Calculated properties

1. Zn3V2 in I4/mmm: DFT-r2SCAN volume dependence of the magnetic moment, ∂ln m/∂ln V 1.86, bulk modulus 113 GPa